Simulation summary

At the r2SCAN level, K2NaAg3(CN)6 (P-31m) shows a distance to the next valence band of 0.00 eV.

According to r2SCAN, K2AuOH (P2_1/m) has a distance to the next valence band of 0.00 eV.

According to r2SCAN, Rb2SeOF4 (Cmcm) has a distance to the next valence band of 0.00 eV.

According to r2SCAN, ordered Ba0.5Ca1.5Ge (Pmc2_1) has a distance to the next valence band of 0.08 eV.